Simulation summary

PBEsol run on TaPtAl (space group F-43m, no. 216) finished: c44 = 100.6 GPa, VRH Poisson's ratio = 0.306, longitudinal wave velocity of the polycrystalline aggregate = 4.940 km s⁻¹, aggregate shear-wave velocity V_S = 2.609 km s⁻¹, θ_D from elastic constants = 330.7 K
MACE-MPA-0 (machine-learned potential) run on SrZn3 (space group R-3m) finished: c44 = 16.82 GPa, VRH Poisson's ratio = 0.273, longitudinal wave velocity of the polycrystalline aggregate = 3.740 km s⁻¹, aggregate shear-wave velocity V_S = 2.090 km s⁻¹, θ_D from elastic constants = 241.8 K
MACE-MPA-0 (machine-learned potential) run on Pt2Pd3Cu (space group P4/mmm, no. 123) finished: c44 = 85.03 GPa, VRH Poisson's ratio = 0.351, longitudinal wave velocity of the polycrystalline aggregate = 4.290 km s⁻¹, aggregate shear-wave velocity V_S = 2.054 km s⁻¹, θ_D from elastic constants = 279.4 K
PET-OMat-S (machine-learned potential) run on Hf4IrAs (space group P4/mcc) finished: c44 = 59.12 GPa, VRH Poisson's ratio = 0.311, longitudinal wave velocity of the polycrystalline aggregate = 3.892 km s⁻¹, aggregate shear-wave velocity V_S = 2.039 km s⁻¹, θ_D from elastic constants = 251.3 K
PET-MAD-S 1.6 (machine-learned potential) run on Cs2ZnSnTe4 (space group I-42m, no. 121) finished: c44 = 9.08 GPa, VRH Poisson's ratio = 0.262, longitudinal wave velocity of the polycrystalline aggregate = 2.489 km s⁻¹, aggregate shear-wave velocity V_S = 1.413 km s⁻¹, θ_D from elastic constants = 138.3 K
SOGGA run on LiRhS2 (space group P-3m1) finished: c44 = 35.62 GPa, VRH Poisson's ratio = 0.268, longitudinal wave velocity of the polycrystalline aggregate = 5.298 km s⁻¹, aggregate shear-wave velocity V_S = 2.985 km s⁻¹, θ_D from elastic constants = 400.2 K
PET-OMAD-S (machine-learned potential) run on YRh2Sn (space group P63/mmc, no. 194) finished: c44 = 42.26 GPa, VRH Poisson's ratio = 0.342, longitudinal wave velocity of the polycrystalline aggregate = 4.537 km s⁻¹, aggregate shear-wave velocity V_S = 2.224 km s⁻¹, θ_D from elastic constants = 279.4 K
SevenNet-0 (machine-learned potential) run on Ba2NiZn (space group R3m) finished: c44 = 4.60 GPa, VRH Poisson's ratio = 0.301, longitudinal wave velocity of the polycrystalline aggregate = 2.314 km s⁻¹, aggregate shear-wave velocity V_S = 1.234 km s⁻¹, θ_D from elastic constants = 124.5 K
SevenNet-0 (machine-learned potential) run on InAl8 (space group I4/mmm, no. 139) finished: c44 = 7.69 GPa, VRH Poisson's ratio = 0.443, longitudinal wave velocity of the polycrystalline aggregate = 4.504 km s⁻¹, aggregate shear-wave velocity V_S = 1.439 km s⁻¹, θ_D from elastic constants = 187.3 K
EAM (force field) run on Mg2ZrTi (space group P4mm) (remark: doubtful: it relaxed to a cell whose proportions differ from the given one's by over 8%) finished: c44 = 41.73 GPa, VRH Poisson's ratio = 0.328, longitudinal wave velocity of the polycrystalline aggregate = 5.426 km s⁻¹, aggregate shear-wave velocity V_S = 2.748 km s⁻¹, θ_D from elastic constants = 331.6 K
PET-OMat-S (machine-learned potential) run on LaNbMnGe2 (space group I-4m2) finished: c44 = 56.76 GPa, VRH Poisson's ratio = 0.297
PET-OMat-S (machine-learned potential) run on LaYGa2 (space group P4/mmm, no. 123) finished: c44 = 44.62 GPa, VRH Poisson's ratio = 0.313, longitudinal wave velocity of the polycrystalline aggregate = 3.854 km s⁻¹, aggregate shear-wave velocity V_S = 2.010 km s⁻¹, θ_D from elastic constants = 229.7 K
PET-MAD-S 1.6 (machine-learned potential) run on CaPtSiGe2 (space group I4mm, no. 107) finished: c44 = 33.88 GPa, VRH Poisson's ratio = 0.351, longitudinal wave velocity of the polycrystalline aggregate = 4.201 km s⁻¹, aggregate shear-wave velocity V_S = 2.010 km s⁻¹, θ_D from elastic constants = 252.2 K
GFN1-xTB (tight binding) run on wurtzite SiC finished: c44 = 107.4 GPa, VRH Poisson's ratio = 0.231, longitudinal wave velocity of the polycrystalline aggregate = 11.37 km s⁻¹, aggregate shear-wave velocity V_S = 6.721 km s⁻¹, θ_D from elastic constants = 987.4 K; vs measured: SiC (3C, F-43m): Debye temperature 1200 K (quoted as acoustic-phonon Debye temperature, approximate); SiC (phase not stated): longitudinal speed of sound 12 km/s (ceramic, 298 K, hot-pressed), transverse speed of sound 7.43 km/s (ultrasonic); SiC (α, P63mc): Poisson's ratio 0.16 (ceramic, 1% voids, 3.177 g/cm3)
PET-OMat-S (machine-learned potential) run on VPt12Zn3 (space group P4/mmm, no. 123) finished: c44 = 90.41 GPa, VRH Poisson's ratio = 0.347
SevenNet-l3i5 (machine-learned potential) run on SnNi2S3 (space group P-3m1) finished: c44 = 18.80 GPa, highest zone-center phonon frequency of the computed cell = 318.5 cm^-1, VRH Poisson's ratio = 0.378, longitudinal wave velocity of the polycrystalline aggregate = 3.876 km s⁻¹, aggregate shear-wave velocity V_S = 1.717 km s⁻¹, θ_D from elastic constants = 220.1 K
SevenNet-0 (machine-learned potential) run on Mn3Cu4Ge2 (space group P-62m, no. 189) finished: c44 = 42.34 GPa, VRH Poisson's ratio = 0.317, longitudinal wave velocity of the polycrystalline aggregate = 4.165 km s⁻¹, aggregate shear-wave velocity V_S = 2.157 km s⁻¹, θ_D from elastic constants = 307.2 K
PET-MAD-S 1.6 (machine-learned potential) run on In2GaPSb2 (space group I-4m2, no. 119) finished: c44 = 34.87 GPa, VRH Poisson's ratio = 0.283, calculated Vickers hardness (empirical relation) = 3.886 GPa, longitudinal wave velocity of the polycrystalline aggregate = 3.987 km s⁻¹, aggregate shear-wave velocity V_S = 2.194 km s⁻¹, θ_D from elastic constants = 235.1 K
SevenNet-l3i5+D3(BJ) (machine-learned potential) run on MgAl2SnAs4 (space group I-42m, no. 121) finished: c44 = 23.23 GPa, highest zone-center phonon frequency of the computed cell = 341.1 cm^-1, VRH Poisson's ratio = 0.361, longitudinal wave velocity of the polycrystalline aggregate = 4.622 km s⁻¹, aggregate shear-wave velocity V_S = 2.155 km s⁻¹, θ_D from elastic constants = 246.8 K
PET-OMat-S+D3(BJ) (machine-learned potential) run on chalcopyrite MgSiP2 (space group I-42d) finished: c44 = 52.73 GPa, VRH Poisson's ratio = 0.314, longitudinal wave velocity of the polycrystalline aggregate = 7.176 km s⁻¹, aggregate shear-wave velocity V_S = 3.737 km s⁻¹, θ_D from elastic constants = 455.7 K
MACE-MPA-0 (machine-learned potential) run on RhGa4Al (space group I4/mcm, no. 140) finished: c44 = 28.66 GPa, VRH Poisson's ratio = 0.300
PET-OMat-S (machine-learned potential) run on SrAg2GeSi (space group I4mm, no. 107) finished: c44 = 41.35 GPa, VRH Poisson's ratio = 0.265, longitudinal wave velocity of the polycrystalline aggregate = 4.169 km s⁻¹, aggregate shear-wave velocity V_S = 2.359 km s⁻¹, θ_D from elastic constants = 281.9 K
SOGGA run on NaAuC2 (space group P4/mmm) finished: c44 = 2.50 GPa, VRH Poisson's ratio = 0.288
PBEsol run on FeCuO3 (space group R-3, no. 148) (remark: not the ground state) finished: c44 = 20.29 GPa, highest spin moment of any atom = 1.806 μ_B, VRH Poisson's ratio = 0.402, longitudinal wave velocity of the polycrystalline aggregate = 6.344 km s⁻¹, aggregate shear-wave velocity V_S = 2.571 km s⁻¹, θ_D from elastic constants = 413.6 K
PBEsol run on TiIrCoGe (space group I-4m2, no. 119) finished: c44 = 73.25 GPa, VRH Poisson's ratio = 0.359
PET-OMat-S (machine-learned potential) run on Cs4KH5 (space group R-3m) finished: c44 = 8.03 GPa, VRH Poisson's ratio = 0.210, longitudinal wave velocity of the polycrystalline aggregate = 2.509 km s⁻¹, aggregate shear-wave velocity V_S = 1.520 km s⁻¹, θ_D from elastic constants = 158.9 K
SevenNet-l3i5 (machine-learned potential) run on Y2ZnAl (space group P4/mmm, no. 123) finished: c44 = 33.98 GPa, VRH Poisson's ratio = 0.350, longitudinal wave velocity of the polycrystalline aggregate = 4.372 km s⁻¹, aggregate shear-wave velocity V_S = 2.100 km s⁻¹, θ_D from elastic constants = 246.3 K
PET-OMat-S (machine-learned potential) run on MoO3 (space group P4/nmm, no. 129) finished: c44 = 38.46 GPa, VRH Poisson's ratio = 0.207, longitudinal wave velocity of the polycrystalline aggregate = 6.360 km s⁻¹, aggregate shear-wave velocity V_S = 3.867 km s⁻¹, θ_D from elastic constants = 520.5 K; vs measured: MoO3 (Pnma): Debye temperature 340 K (calorimetric, specific heat)
r²SCAN run on SrCa2NSb (space group P4/mmm, no. 123) finished: c44 = 43.48 GPa, VRH Poisson's ratio = 0.172, longitudinal wave velocity of the polycrystalline aggregate = 5.462 km s⁻¹, aggregate shear-wave velocity V_S = 3.439 km s⁻¹, θ_D from elastic constants = 387.8 K
PET-OMat-S (machine-learned potential) run on Cr2MoAu12 (space group I4/m) finished: c44 = 51.88 GPa, highest zone-center phonon frequency of the computed cell = 180.0 cm^-1, mixing enthalpy with respect to I4/m CrAu4 and I4/m MoAu4 = -7.234 meV atom⁻¹, VRH Poisson's ratio = 0.344, longitudinal wave velocity of the polycrystalline aggregate = 2.995 km s⁻¹, aggregate shear-wave velocity V_S = 1.459 km s⁻¹
PBEsol run on ZrPtCuAl (space group F-43m, no. 216) finished: c44 = 41.78 GPa, VRH Poisson's ratio = 0.416, longitudinal wave velocity of the polycrystalline aggregate = 4.576 km s⁻¹, aggregate shear-wave velocity V_S = 1.736 km s⁻¹, θ_D from elastic constants = 234.3 K
PET-OMat-S (machine-learned potential) run on MnCo4Ni4 (space group I4/mmm, no. 139) finished: c44 = 126.7 GPa, VRH Poisson's ratio = 0.274, longitudinal wave velocity of the polycrystalline aggregate = 5.652 km s⁻¹, aggregate shear-wave velocity V_S = 3.155 km s⁻¹, θ_D from elastic constants = 469.8 K